First-principles data

PBE predicts that ordered CdSe0.2Te0.8 (Cm) (remark: doubtful: it relaxed to a cell whose proportions differ from the given one's by over 8%) has a volume of 34.6 Å³ per atom.
PET-OMat-S (machine-learned potential) gives Rb5H4Cl (I4/mmm) a volume of 34.9 Å³ per atom.
PBE gives Zr2TiNbSi4 (Pm) a volume of 16.5 Å³ per atom.
LDA predicts that Cs8Mg4SbAs3I4 (P1) has a volume of 40.7 Å³ per atom.
MACE-MPA-0 (machine-learned potential) gives MgSnCdZnO4 (Pmmm) a volume of 12.8 Å³ per atom.
vdW-DF-cx predicts that GeSb2Se4 (R3m) has a volume of 25.3 Å³ per atom.
PET-OMat-S (machine-learned potential) predicts that NaAgLi2Se2 (P-4m2) has a volume of 21.6 Å³ per atom.
PBE+D3(BJ) predicts that ordered GaTe0.5Se0.5 (Cm) has a volume of 26.6 Å³ per atom.